Calculated properties

IrYLaO6 (P-31c)
functional: r2SCAN
formation energy: -2.43 eV per atom

LaCa5 (P-62m)
functional: r2SCAN
formation energy: 0.03 eV per atom

Zn5Ni6Si (Immm)
functional: r2SCAN
formation energy: -0.32 eV per atom

RuLaCa2O6 (P-1)
functional: r2SCAN
formation energy: -2.72 eV per atom

CrKTeO6 (P312)
functional: r2SCAN
formation energy: -1.55 eV per atom

Al4IrFeY2 (Amm2)
functional: r2SCAN
formation energy: -0.62 eV per atom

Zr2Au3Al2 (C2/m)
functional: r2SCAN
formation energy: -0.58 eV per atom

Nb5Ba5O14 (P2/m)
functional: r2SCAN
formation energy: -2.97 eV per atom

FrLu3F10 (P3m1)
functional: r2SCAN
formation energy: -4.19 eV per atom

Np3Si2 (P4/mbm)
functional: r2SCAN
formation energy: -0.51 eV per atom

Ir3Ca2As4 (Fmmm)
functional: r2SCAN
formation energy: -0.67 eV per atom

TlLiGe2Cl6 (C2/c)
functional: r²SCAN+rVV10
formation energy: -1.21 eV per atom

Fe3Sb2O4Br4 (Cmce)
functional: r²SCAN+U+rVV10
formation energy: -1.22 eV per atom

Na4LiBiO5 (C2/m)
functional: r2SCAN
formation energy: -1.56 eV per atom

Pt2Ti (Cmcm)
functional: r2SCAN
formation energy: -0.93 eV per atom

CeKB12 (Fm-3m)
functional: r2SCAN
formation energy: -0.40 eV per atom

LiAg5F6 (C2/m)
functional: r2SCAN
formation energy: -1.47 eV per atom

Zr4SrSe8 (R-3m)
functional: r²SCAN+rVV10
formation energy: -1.70 eV per atom

GaCu6Y2 (P-3m1)
functional: r2SCAN
formation energy: -0.25 eV per atom

C12H12CoN4O4 (C2/c)
functional: r²SCAN+rVV10
formation energy: -0.33 eV per atom

SmNdCs2Se4 (P2/m)
functional: r²SCAN+rVV10
formation energy: -2.03 eV per atom

IrUCsS3 (Cmcm)
functional: r²SCAN+rVV10
formation energy: -1.30 eV per atom

Fe12As5 (R32)
functional: r2SCAN
formation energy: 0.00 eV per atom

EuClF (P4/nmm)
functional: r2SCAN
formation energy: -3.32 eV per atom

Mn2NiSe3 (P21/m)
functional: r²SCAN+rVV10
formation energy: -0.64 eV per atom

FeAu2 (C2/m)
functional: r2SCAN
formation energy: 0.05 eV per atom

C10H4Ba2O9 (C2/c)
functional: r²SCAN+rVV10
formation energy: -1.22 eV per atom

Y5SiBi2 (Pnma)
functional: r²SCAN+rVV10
formation energy: -0.89 eV per atom

Y2ScCu (Pnma)
functional: r2SCAN
formation energy: -0.09 eV per atom

CrK2Cl4 (P4/mmm)
functional: r²SCAN+U+rVV10
formation energy: -1.85 eV per atom
experiment: CrK2Cl4 (phase not stated): formation enthalpy -303.6 kcal/mol

ZnPtRhNi (F-43m)
functional: r2SCAN
formation energy: -0.28 eV per atom

In4Sr4Ba3 (Immm)
functional: r2SCAN
formation energy: -0.41 eV per atom